Compound  System  Functional  Remark  Result
SiH3 adsorbed on CoSi(100) exposing both Co and Si atoms  -  rev-vdW-DF2  -  minimum adsorbate–surface Si–Co distance 2.27 Å; shortest bond between an Si atom of the adsorbate and an Si atom of the surface 2.77 Å; minimum adsorbate–surface H–Co distance 1.58 Å; longest Si-H bond length in the adsorbate 1.74 Å
SiH2(NEt2)2 adsorbed on bare Co(0001)  coverage 0.68 per nm², intact  r²SCAN+rVV10  at best metastable, as a reacted form is lower in r2SCAN+rVV10  shortest Si-Co bond length between adsorbate and surface 2.24 Å; shortest N-Co bond length between adsorbate and surface 2.21 Å; shortest H-Co bond length between adsorbate and surface 1.57 Å; largest change in silicon-hydrogen bond length on adsorption 0.246 Å; largest change in silicon-nitrogen bond length on adsorption 0.098 Å; largest change in carbon-nitrogen bond length on adsorption 0.031 Å
SiClF adsorbed on the (111) facet of CoSi2 with Si as the terminating layer  -  rev-vdW-DF2  -  minimum adsorbate–surface Si–Co distance 2.20 Å; shortest bond between an Si atom of the adsorbate and an Si atom of the surface 2.38 Å; intra-adsorbate F–Si bond length 1.61 Å; intra-adsorbate Si–Cl bond length 2.07 Å